formula; case; theory; remark; result
amorphous SiO2 with 2.1 OSiMe3 and 2.1 OH per nm²; "surface O atom (bonded to 2 Si; 4.9 Å below the surface's top heavy atom; one of 17 alike)"; HSE06 ΔSCF on r2SCAN+rVV10 geometries; "its lab check passed, but had no case like this; one small patch, and a learned potential made the glass; the surface is metastable, as it has a lower form"; "core-level O 1s binding energy (from the vacuum level, calibrated to one measured line) 537.46 eV; core-level O 1s binding-energy shift (relative to the substrate's own line) -0.09 eV"
a-Al₂O₃ (7.2 F/nm²); "surface O atom (bonded to Mo of the adsorbate; 1.6 Å above the adsorbate-free surface's top heavy atom) beside reacted MoF6 (turned into F6MoO (with O from the slab, on Al)), at a coverage of 0.90/nm²"; r2SCAN ΔSCF on r2SCAN+rVV10 geometries; "its lab check passed, but had no case like this; one small patch, and a learned potential made the glass; the surface is metastable, as it has a lower form; other products may be lower; less sure, as electrons probably drifted into a level that the hole pulls down"; "core-level O 1s binding energy (from the vacuum level of the adsorbate-free surface, calibrated to one measured line) 539.56 eV; core-level O 1s binding-energy shift (relative to the substrate's own line) 1.84 eV; final-state (screening) part of the O 1s shift (relative to the substrate's own line) -0.73 eV"
amorphous HfO2 with 6.7 OH per nm²; "surface O atom (bonded to H and 2 Hf, and to Hf of the adsorbate; donating an H bond to O; 2.5 Å below the adsorbate-free surface's top heavy atom) beside intact adsorbed HfF4, coverage 0.84 per nm²"; PBEsol ΔSCF on r2SCAN+rVV10 geometries; "its lab check passed, but had no case like this; one small patch, and a learned potential made the glass"; "core-level O 1s binding energy (from the vacuum level of the adsorbate-free surface, calibrated to one measured line) 535.77 eV; core-level O 1s binding-energy shift (relative to the substrate's own line) 1.25 eV"